Within r2SCAN with HSE06 band edges, a vanadium-for-Hf substitution in HfScCuS4 (Imma, no. 74) is found to have a no. of unpaired e⁻ (charge 0) of 1 and a no. of unpaired e⁻ (charge -1) of 2.
Within r2SCAN with HSE06 band edges, a B-for-O substitution (B(O)) in cubic scandium oxide is found to have a no. of unpaired e⁻ (charge +3) of 0.00, a no. of unpaired e⁻ (charge +2) of 1, a no. of unpaired e⁻ (charge +1) of 0.00, a no. of unpaired e⁻ (charge 0) of 1, a no. of unpaired e⁻ (charge -1) of 0.00 and a no. of unpaired e⁻ (charge -3) of 0.00.
Within r2SCAN+rVV10 with HSE06 band edges, antisite In on the Mg sublattice (In(Mg)) in InMg2LiSe4 (Pmn2_1, no. 31) is found to have a no. of unpaired e⁻ (charge +1) of 0.00, a no. of unpaired e⁻ (charge 0) of 1 and a no. of unpaired e⁻ (charge -1) of 0.00.
Within r2SCAN+rVV10 with HSE06 band edges, an O monovacancy (V(O)) in mercury(II) hydroxide nitrate (P2_1/c, no. 14) (crystallographic site 4e, x/a = 0.44, y/b = 0.2, z/c = 0.5) (remark: further charges may be stable) is found to have a no. of unpaired e⁻ (charge +2) of 0.00, a no. of unpaired e⁻ (charge +1) of 1 and a no. of unpaired e⁻ (charge 0) of 0.00.
Within r2SCAN with HSE06 band edges, a F-for-O substitution (F(O)) in wakefieldite (yttrium orthovanadate) (remark: further charges may be stable) is found to have a no. of unpaired e⁻ (charge +1) of 0.00 and a no. of unpaired e⁻ (charge 0) of 1.
Within r2SCAN with HSE06 band edges, a Cu monovacancy (V(Cu)) in CuBi2KS4 (Cmc2_1, no. 36) (remark: further charges may be stable) is found to have a no. of unpaired e⁻ (charge 0) of 1 and a no. of unpaired e⁻ (charge -1) of 0.00.
A F-for-S substitution (F(S)) in In2Se2S (I4_1md, no. 109) was studied in r2SCAN+rVV10 with HSE06 band edges, where its no. of unpaired e⁻ (charge +1) equals 0.00, its no. of unpaired e⁻ (charge 0) equals 1 and its no. of unpaired e⁻ (charge -1) equals 0.00.
A Fe-for-Nb substitution (Fe(Nb)) in trigonal lithium niobate was studied in r2SCAN with HSE06 band edges (remark: further charges may be stable), where its no. of unpaired e⁻ (charge +3) equals 4, its no. of unpaired e⁻ (charge 0) equals 3, its no. of unpaired e⁻ (charge -2) equals 5 and its no. of unpaired e⁻ (charge -3) equals 4.